Calculated properties

Co6NiTa2V2 (#156)
functional: DFT-PBEsol
density of states N(E) averaged over approximately EF ± 0.4 eV: 0.928 states/eV per atom

HfZr3Co4Pt4In4 (#215), magnetic configuration: parallel
functional: DFT-HSE06
density of states N(E) averaged over approximately EF ± 0.4 eV: 0.146 states/eV per atom
spin polarization around the Fermi energy: 69.75 %
largest atomic spin magnetic moment: 1.899 Bohr magnetons